DFT results

formula & case & method & remark & net s spin on the atom (in its PAW sphere) [electrons] \\
\hline
low-density a-InGaZnO$_4$ (ρ = 4.75 g/cm³) & H atom (neighbours Zn at 1.77 Å (which has 3 O), In at 1.88 Å (4 O); nearest O at 2.80 and 2.83 Å) at an O vacancy holding one H (charge 0; as H on metal; the missing O was bonded to 1 In, 1 Ga and 1 Zn; nearest metals In at 1.7 Å, Zn at 2.2 Å, Zn at 3.2 Å, In at 3.4 Å and Ga at 3.4 Å) & LAK on r2SCAN geometries & a learned potential made the glass; this form is never the stable one in HSE06 & 0.006 \\